{"compound": "ZrCoSi", "space_group": "Pnma, no. 62", "method": "HSE12s", "DOS near E_F (about ±0.4 eV) [states/eV per atom]": 0.444}
{"compound": "Nb₃Se₄", "space_group": "P6₃/m, no. 176", "system": "substitutional Rh impurity at the Nb site (Rh_Nb), 1 out of 12", "method": "PBEsol", "DOS near E_F (about ±0.4 eV) [states/eV per atom]": 0.437}
{"compound": "YRu₆As₄", "space_group": "P6̄m2, no. 187", "method": "PBEsol", "remark": "doubtful: the average over energy may be far from the value at the Fermi level itself, and can even change the other way", "DOS near E_F (about ±0.4 eV) [states/eV per atom]": 0.548}
{"compound": "Zr₄N₄TeSe", "space_group": "C2/m, no. 12", "method": "PBEsol", "DOS near E_F (about ±0.4 eV) [states/eV per atom]": 0.067, "alloy formation enthalpy from the P63/mmc parent compounds Zr₂N₂Se and Zr₂N₂Te [meV atom⁻¹]": 17.91}
{"compound": "tantalum disilicide (TaSi₂)", "space_group": "P3₁12, no. 151", "system": "substitutional Fe impurity at the Ta site (Fe_Ta), 1 out of 9", "method": "SCAN+rVV10", "DOS near E_F (about ±0.4 eV) [states/eV per atom]": 0.290}
{"compound": "TiPdGe", "space_group": "P6̄2m, no. 189", "system": "substitutional Sb impurity at the Pd site (Sb_Pd), 16.7% Sb substitution", "method": "v2-sregTM", "DOS near E_F (about ±0.4 eV) [states/eV per atom]": 0.711}
{"compound": "ordered Ta₀.₅Nb₀.₅Ru₃", "space_group": "P4/mmm, no. 123", "method": "r2SCAN", "DOS near E_F (about ±0.4 eV) [states/eV per atom]": 1.055, "alloy formation enthalpy from the Pm3̄m parent compounds NbRu₃ and TaRu₃ [meV atom⁻¹]": -0.681}
{"compound": "TiFe4Zn", "space_group": "F-43m", "method": "r²SCAN+rVV10", "remark": "doubtful", "DOS near E_F (about ±0.4 eV) [states/eV per atom]": 0.765, "spin polarization near the Fermi level [%]": -43.52, "largest atomic spin magnetic moment [μ_B]": 2.426}